First-principles data

Compound	System	Theory	Remark	Mean adsorption energy per N atom (N taken from gaseous NH3 minus 3/2 H2, negative if exothermic) [eV]
layer of atomic N on the Ni/Si-terminated NiSi(111) surface	axes b < a < c, 10.4 N atoms/nm²	BEEF-vdW on rescaled rev-vdW-DF2 geometries	the same calculation in rev-vdW-DF2 missed its lab check on pure metals	0.27